| Formula | Space group | Case | Functional | Result | expt. |
|---|---|---|---|---|---|
| AgTaO₃ (silver tantalate) | C2/m | under 3 GPa | HSE06 hybrid DFT | computed direct band gap 3.603 eV | - |
| La4PdO7 | C2/m | -1.5% uniaxial strain along [100] | HSE06 hybrid DFT | computed direct band gap 2.451 eV | - |
| scheelite-type zirconium orthogermanate | - | biaxially strained by -0.5% in the (001) plane | HSE06 hybrid DFT | computed direct band gap 6.081 eV; strain energy Es 0.893 meV atom⁻¹; ⟨σ∥⟩ (tension positive) -2.497 GPa | - |
| CsAs₄N₃O₆ | P6/mmm | under +3.6% shear between [1-100] and [11-20] | HSE06 hybrid DFT | computed direct band gap 4.454 eV; strain energy Es 2.869 meV atom⁻¹; shear stress component 1.419 GPa | - |
| SrPdBr₆ | R-3 | - | DFT (PBEsol) | computed direct band gap 0.905 eV | - |
| C | C2/m | - | BEEF-vdW | computed direct band gap 4.759 eV | C (diamond, Fd-3m): smallest direct gap = 7.3 eV |
| Cu₄ScInAl₂S₄Se₄ | C2 | - | r2SCAN meta-GGA | computed direct band gap 1.296 eV | - |
| C₁₂Cl₈N₄S₂ | C2/m | under 1 GPa | HSE06+D3 | computed direct band gap 1.041 eV | - |